DFT results

Calculations on Ca2Pd2Pt2As3 (space group I-4m2, No. 119) with DFT (r2SCAN) yield an interband imaginary permittivity ε″ at 0.5 eV of 25, an interband imaginary permittivity ε″ at 0.75 eV of 20, an interband imaginary permittivity ε″ at 1 eV of 24, an interband imaginary permittivity ε″ at 1.25 eV of 22, an interband imaginary permittivity ε″ at 1.5 eV of 20 and an interband imaginary permittivity ε″ at 2 eV of 15.
Calculations on TlPuF4 (space group P4/mmm, No. 123) with r2SCAN shifted to the HSE06 gap yield a refractive index in the long-wavelength limit of 1.70, an electronic contribution to the dielectric constant of 2.91, a real refractive index (589 nm) of 1.73, a static electronic birefringence of 0.015, a birefringence value (Δn) at λ = 589 nm of 0.020 and an Abbe number of 35.
Calculations on SrZn3Al2 (space group Cmcm) with DFT (r2SCAN) yield a perceptual lightness L* of 86, a CIE 1976 a* coordinate of -1, a CIELAB yellow-blue coordinate b* of -1 and a chroma C* of 1.
Calculations on V3Cr2Al (space group P4/mmm) with DFT (r2SCAN) yield an optical absorption per unit volume of a small spherical particle in water between 400 and 700 nm of 7.9 μm²/μm³ and an optical absorption per unit volume of a small spherical particle in water between 700 and 1350 nm of 3.2 μm²/μm³.
Calculations on Cs3Ac2PaTe6 (space group C2/m) with r2SCAN+rVV10 yield a density of states at the Fermi energy of 0.50 per eV per atom.
Calculations on FrZnCmS3 (space group Cmcm, No. 63) with r2SCAN+rVV10 yield an effective mass of electrons of 1.20 m_e.
With hybrid DFT (HSE06), we obtain for NiCr2O6 (space group P-1) a max abs(m) in Ni atomic spheres of 1.66 μ_B, a max abs(m) in Cr atomic spheres of 0.83 μ_B and a max abs(m) in O atomic spheres of 0.14 μ_B.
Calculations on Ti4Mo3Ni (space group Pmmm, No. 47) with DFT (r2SCAN) (remark: metallic, and in good metals electrons carry most of the heat) yield a ratio of bulk modulus to shear modulus of 4.22, a longitudinal wave velocity of 5.62 km/s, a transverse acoustic velocity of 2.38 km/s, a Debye-averaged speed of sound of 2.69 km/s, a Debye temperature TD of 324 K and a glass limit of κ_lat of 0.95 W/m-K.